r²SCAN run on (031)-oriented Co₂MnN₃ surface (Imm2) finished: E_surf = 1.40 J m⁻²
r²SCAN+rVV10 run on Cs₅Y₆CuSe₆S₆ (P321) finished: cell volume per atom = 30.1 A^3/atom
r²SCAN run on WGa (P4/nmm) finished: modulus of rigidity = 97 GPa, Young's modulus = 247 GPa
r²SCAN run on Ba₂SrO(O₂)₂ (I4/mmm) finished: static dielectric constant = 27.7